DFT results

Formula & Space group & System & Method & Remark & Result \\
\hline
PtPdF5 & C2/c & neutral Pt-on-Pd antisite, 28-atom cell & PBEsol+DMFT & - & largest lasting moment of a d shell in the paramagnet 1.804 μB; largest instantaneous moment of a d shell 1.860 μB \\
C38-type AlMnGe & - & germanium-site iron (FeGe), 1 out of 8 & PBEsol+DMFT & - & largest lasting moment of a d shell in the paramagnet 1.996 μB; largest instantaneous moment of a d shell 2.616 μB \\
Ba2CaFeO6 & Fm-3m & neutral Ba vacancy, 30-atom cell & PBEsol+DMFT & - & largest lasting moment of a d shell in the paramagnet 2.696 μB; largest instantaneous moment of a d shell 2.994 μB \\
PdF$_{3}$ & P321 & palladium-site copper (CuPd) (site 1 of 2), 1 out of 9 & PBEsol+DMFT & - & largest lasting moment of a d shell in the paramagnet 1.729 μB; largest instantaneous moment of a d shell 1.846 μB \\
FeCo5Pt4 & Amm2 & - & PBEsol+DMFT & - & largest lasting moment of a d shell in the paramagnet 2.283 μB; largest instantaneous moment of a d shell 2.640 μB \\
NbTaHf & P3m1 & (11$\bar{2}$0) facet, 4.7 Å slab & PBEsol+DMFT & - & largest lasting moment of a d shell in the paramagnet 0.160 μB; largest instantaneous moment of a d shell 1.756 μB; mass enhancement of the quasiparticles 1.049 \\
IrFe$_{8}$ & C2/m & - & PBEsol+DMFT & - & largest lasting moment of a d shell in the paramagnet 1.919 μB; largest instantaneous moment of a d shell 2.407 μB \\
TiVO4 & Pmc21 & - & PBEsol+DMFT & - & largest lasting moment of a d shell in the paramagnet 0.944 μB; largest instantaneous moment of a d shell 1.581 μB \\
MoSnPtS$_{6}$ & C2 & - & PBEsol+DMFT & - & largest lasting moment of a d shell in the paramagnet 0.352 μB; largest instantaneous moment of a d shell 1.899 μB \\
CrTi$_{4}$CN$_{4}$ & C2/m & - & PBEsol+DMFT & not the ground state & largest lasting moment of a d shell in the paramagnet 1.550 μB; largest instantaneous moment of a d shell 2.259 μB \\
MAX-phase GaTi$_{2}$C & - & gallium-site tungsten (WGa), 1 out of 8 & PBEsol+DMFT & - & largest lasting moment of a d shell in the paramagnet 0.109 μB; largest instantaneous moment of a d shell 1.557 μB \\
La2FeAlO6 & R-3 & neutral La-on-Fe antisite, 40-atom cell & PBEsol+DMFT & not the ground state & largest lasting moment of a d shell in the paramagnet 4.672 μB; largest instantaneous moment of a d shell 4.702 μB \\
GaFe$_{4}$Sc & F$\bar{4}$3m & iron-site manganese (MnFe), 1 out of 16 & PBEsol+DMFT & - & largest lasting moment of a d shell in the paramagnet 2.731 μB; largest instantaneous moment of a d shell 3.128 μB \\
Mn$_{3}$Ta$_{2}$Ge & R$\bar{3}$m & - & PBEsol+DMFT & - & largest lasting moment of a d shell in the paramagnet 1.172 μB; largest instantaneous moment of a d shell 2.285 μB \\
Al$_{3}$Ni$_{2}$W$_{3}$ & P$\bar{6}$2m & - & PBEsol+DMFT & - & largest lasting moment of a d shell in the paramagnet 0.079 μB; largest instantaneous moment of a d shell 1.064 μB; mass enhancement of the quasiparticles 1.085 \\
Ca3Mn2O7 & Cmc21 & Re substituting for Mn, 1 in 8 & PBEsol+DMFT & not the ground state & largest lasting moment of a d shell in the paramagnet 3.071 μB; largest instantaneous moment of a d shell 3.268 μB \\
MnPd2Ga & P4/mmm & neutral Mn vacancy, 32-atom cell & PBEsol+DMFT & - & largest lasting moment of a d shell in the paramagnet 3.939 μB; largest instantaneous moment of a d shell 4.026 μB \\
rhombohedral CuScO$_{2}$ & - & scandium-site niobium (NbSc), 1 out of 7 & PBEsol+DMFT & - & largest lasting moment of a d shell in the paramagnet 1.688 μB; largest instantaneous moment of a d shell 2.020 μB \\
Nb$_{2}$HfSi$_{2}$C$_{5}$ & Cm & niobium-site tantalum (TaNb) (site 2 of 2), 1 out of 6 & PBEsol+DMFT & - & largest lasting moment of a d shell in the paramagnet 0.108 μB; largest instantaneous moment of a d shell 1.619 μB \\
trirutile-type Ta$_{2}$NiO$_{6}$ & - & nickel-site manganese (MnNi), 1 out of 4 & PBEsol+DMFT & - & largest lasting moment of a d shell in the paramagnet 4.782 μB; largest instantaneous moment of a d shell 4.805 μB \\
Al$_{3}$Co$_{2}$ & P$\bar{3}$m1 & - & PBEsol+DMFT & - & largest lasting moment of a d shell in the paramagnet 0.182 μB; largest instantaneous moment of a d shell 1.332 μB; mass enhancement of the quasiparticles 1.337 \\
AuMn$_{22}$C$_{6}$ & R3m & - & PBEsol+DMFT & - & largest lasting moment of a d shell in the paramagnet 0.869 μB; largest instantaneous moment of a d shell 2.289 μB \\
CsCl-type AlCo & - & aluminum-site silicon (SiAl), 1 out of 16 & PBEsol+DMFT & - & largest lasting moment of a d shell in the paramagnet 0.181 μB; largest instantaneous moment of a d shell 1.317 μB \\
MoFeSr$_{2}$O$_{6}$ & I4/m & - & PBEsol+DMFT & - & largest lasting moment of a d shell in the paramagnet 4.693 μB; largest instantaneous moment of a d shell 4.724 μB \\
CdPd$_{5}$P & P4/mmm & - & PBEsol+DMFT & - & largest lasting moment of a d shell in the paramagnet 0.014 μB; largest instantaneous moment of a d shell 0.679 μB \\
B2 VRu & Pm-3m & - & PBEsol+DMFT & - & largest lasting moment of a d shell in the paramagnet 0.451 μB; largest instantaneous moment of a d shell 1.889 μB \\
AlMn$_{4}$C$_{2}$As & P$\bar{6}$m2 & carbon-site nitrogen (NC), 1 out of 8 & PBEsol+DMFT & - & largest lasting moment of a d shell in the paramagnet 1.415 μB; largest instantaneous moment of a d shell 2.333 μB \\
MnAl2 & Fddd & neutral C interstitial, 24-atom cell & PBEsol+DMFT & - & largest lasting moment of a d shell in the paramagnet 1.395 μB; largest instantaneous moment of a d shell 2.365 μB \\
RhScLi$_{2}$O$_{4}$ & P2/m & lithium-site cobalt (CoLi) (site 2 of 2), 1 out of 8 & PBEsol+DMFT & - & largest lasting moment of a d shell in the paramagnet 1.901 μB; largest instantaneous moment of a d shell 1.943 μB \\
CrAuTe$_{2}$ & R$\bar{3}$m & (10$\bar{1}$0) facet, 3.4 Å slab & PBEsol+DMFT & - & largest lasting moment of a d shell in the paramagnet 4.101 μB; largest instantaneous moment of a d shell 4.223 μB \\
RhIn4 & P4/mmm & (001) surface, 6.0 Å film & PBEsol+DMFT & - & largest lasting moment of a d shell in the paramagnet 0.077 μB; largest instantaneous moment of a d shell 1.099 μB; mass enhancement of the quasiparticles 1.040 \\
CoFeSi & Pnma & silicon-site gallium (GaSi), 12.5% Ga substitution & PBEsol+DMFT & - & largest lasting moment of a d shell in the paramagnet 1.468 μB; largest instantaneous moment of a d shell 2.122 μB \\